Within HSE06, a cobalt-on-gallium substitution (CoGa) in zinc-blende GaAs (space group F-43m) (charge -1, spin 3/2, about Td symmetry, nucleus: Ga with 4 As at 2.43 to 2.46 Å, 3.98 Å from the atom with the most spin, mean of 12 alike) is found to have an integrated spin magnetization in the atom's Voronoi volume of 0.009 electrons, a s-projected spin magnetization within the atom's PAW sphere of 0.002 electrons, an integrated p spin density inside the atomic PAW sphere of 0.003 electrons and a d-projected spin magnetization within the atom's PAW sphere of 0.002 electrons. A surface O atom (bonded to 2 Zr, and to Hf of the adsorbate; 0.8 Å below the adsorbate-free surface's top heavy atom; one of 2 alike) beside the adsorbed product of the step O-HfCl3* + H2O → O-HfCl2(OH)* + HCl (earlier: HfCl4 binds at O-H and loses Cl as HCl) on hydroxyl-covered monoclinic ZrO$_{2}$(001) with a bridging OH density of 7.5 × 10¹⁴ cm⁻² (0.93 nm⁻² coverage) was studied in PBEsol ΔSCF on r²SCAN+rVV10 geometries (remark: its lab check passed, but had no case like this; the product may have lower forms), where its O 1s BE (vs. E$_{vac}$ of the adsorbate-free surface, one-point calibration to experiment) equals 534.99 eV and its binding energy offset of the oxygen 1s photoemission peak from the substrate's own peak equals -0.14 eV. a single Sn adatom at a B step (with a triangular microfacet) of Cu(111) was studied in transition-state theory on r²SCAN+rVV10 (remark: this method missed its lab check on barriers; only a scale, as the barrier is under 3 kT), where its terrace diffusion hop rate per path at 25 °C equals 2.1e+11 s⁻¹, its terrace diffusion hop rate per path at 100 °C equals 3e+11 s⁻¹, its terrace diffusion hop rate per path at 250 °C equals 4.4e+11 s⁻¹ and its terrace diffusion hop rate per path at 400 °C equals 5.4e+11 s⁻¹. Within RPBE//rev-vdW-DF2, the reaction HI* → H* + I* on Al/Sc-terminated Al3Sc(111) precovered with 6.0 I per nm² (1.16 nm² cell) (remark: it binds differently on the clean surface; the clean surface's value is doubtful) is found to have a transition-state destabilization relative to the clean surface, both energies referenced to the gas (positive = less stable) of 0.71 eV. a single In adatom on θ-TaN(0001), with a full layer of NH in the places of the next N was studied in transition-state theory on r²SCAN+rVV10 with rev-vdW-DF2's prefactor (remark: this method missed its lab check on barriers; the program warned about an electronic state; the slab's magnetism may be an artefact; an idealized termination; only a scale, as the barrier is under 3 kT), where its rate constant k$_{hop}$(400 °C) per path, easiest direction equals 1.8e+11 s⁻¹. Interstitial Fe in BN (space group F-43m) (charge +1, 1 unpaired electron, no free-carrier scattering) was studied in HSE06 (partly with r²SCAN force constants) + T-matrix and Boltzmann transport (remark: the same calculation in r2SCAN missed its lab check on dopants that give free carriers; the defect's scattering is probably a little low; leaves out scattering by the defect's spin or reorientation; from a small supercell, whose images affect the defect strongly; rough, as a distortion around the defect is nearly unstable), where its k$_{L}$ (300 K, defect conc. 1e17 cm⁻³) equals 896 W/(m·K), its phonon thermal conductivity at room temperature and a defect density of 1 × 10¹⁸ cm⁻³ equals 831 W/(m·K), its lattice thermal conductivity at room temperature for a defect concentration of 1 × 10¹⁹ cm⁻³ equals 558 W/(m·K) and its phononic thermal conductivity at room temperature with 1 × 10²⁰ defects per cubic centimeter equals 201 W/(m·K). A substitutional titanium dopant (TiSi) in c-Si (using elemental reference phases for the atomic chemical potentials) was studied in HSE06 (remark: a hybrid suits this metal reservoir poorly; not checked against measurements), where its E$_{form}$ at the VBM (q = -1) equals 3.11 eV. Within HISS, interstitial H in amorphous In-Si oxide (In:Si = 14:1) (152-atom sample no. 1, Fermi level at the conduction band minimum, against ½H2) (remark: a learned potential made the glass; not checked against measurements) is found to have a min. E$_{f}$ over sites (charge state +1) of -1.16 eV, a formation energy at the energetically preferred site for net charge -1, taking only the hydride form for the -1 state of 0.42 eV and a ΔE$_{f}$ of OH adjacent to two trapped electrons at its lowest-energy site (q = -1) of 1.09 eV.